DFT results

Compound  System  Functional  Remark  Adsorbate-induced shift of the vacuum level [eV]
AlCl3 adsorbed on Si(111), with one OH on each top Si atom  coverage 0.87 per nm², intact  r2SCAN+rVV10  an idealized termination  1.05